Computed values

When the oxygen vacancy with 2 neighboring O replaced by 2 N near the interface between amorphous SiO2 and amorphous InGaZnO4 (model 2) (0.5 angstroms inside the InGaZnO4 (amorphous) from interface 1) is calculated with DFT-HSE06 (remark: one site in one model; a metastable level; this method missed its lab check), the ε(+3/+2) − E_VBM, a-InGaZnO4 is 1.12 eV.

When V_O–2F complex near the interface of a-Al2O3 on a-InGaZnO4 (0.7 angstroms inside the InGaZnO4 (amorphous) from interface 2) is calculated with DFT-r2SCAN (remark: one site in one model; the same calculation in HSE06 missed its lab check), the ε(+2/0) − E_VBM, a-InGaZnO4 is 0.41 eV.